* Gd₂Fe₁₄Al₃ intermetallic in R-3m, rhombohedral: PBE+U net spin moment 0.74 μB/atom
* Ga₄As₃N in P-43m, cubic: SCAN (remark: doubtful) electronic density of states near the Fermi level (within about 0.2 eV) 0.059 states/eV per atom
* strontium niobium tin oxide Sr₂NbSnO₆ in I4/m, tetragonal: LDA calculated band gap 0.00 eV
* Au₂AgSn₂ intermetallic in I4₁/amd, tetragonal: PBEsol+D3 electronic density of states near the Fermi level (within about 0.2 eV) 0.346 states/eV per atom
* PrAu2Al2 in P4/nmm, +1.5% biaxial strain in the (110) plane: PBEsol ε_⊥ (normal to the (110) plane) -1.833 %
* LiBaTeF in P4/nmm, tetragonal, (110) plane strained biaxially by -2.4%, remaining dimensions unchanged: PBEsol mean nearest-neighbour distance 2.674 Å, smallest first-neighbour distance of barium 2.621 Å, largest Ba–ligand distance in the first coordination shell 2.621 Å
* W2S3Se in Pmc21: GFN1-xTB (tight binding) calculated minimum direct band gap 1.909 eV
* ordered AlTe₀.₂₅Se₀.₅S₀.₂₅, 2D sheet: PBE+D3(BJ) (remark: doubtful) EA 3.78 eV
* MgSiSb2 in R-3m: PBE mean atomic volume 25.1 Å^3/atom
* ordered In₀.₅Sc₀.₅N in P3m1, trigonal: HSE06 calculated minimum direct band gap 2.355 eV
* ZrNb₅ intermetallic in P2/m, monoclinic, +1.5% [010] uniaxial strain: r2SCAN electronic density of states near the Fermi level (within about 0.2 eV) 1.404 states/eV per atom
* PbFCl-type CaFCl: PBEsol bulk modulus 60 GPa
* CoPdOS in R3m, rhombohedral, +2.4% [0001] uniaxial strain: AM05 (remark: doubtful) electronic density of states near the Fermi level (within about 0.2 eV) 0.555 states/eV per atom
* Al₃PAs₂ in P3m1, trigonal: PBE mean atomic volume 22.7 Å^3/atom
* ordered Si₀.₅Ge₀.₅ in I-4m2, tetragonal: CHGNet 0.3.0 (machine-learned potential) mean atomic volume 17.2 Å^3/atom
* calcium chloride CaCl₂ in Fm-3m, cubic: HSE06 calculated band gap 6.29 eV; vs expt.: CaCl2 (Pnnm): band gap = 10.5 eV (single crystal, XPS and quantum yield)